hybrid DFT (HSE06) predicts that CrNb2CN2 [Immm] (+1.5% biaxial strain in the (010) plane) has a magnetic moment of 0.00 Bohr magnetons per atom.
hybrid DFT (HSE06) gives Cs2MnI5Br [I4mm] a magnetic moment of 0.33 Bohr magnetons per atom.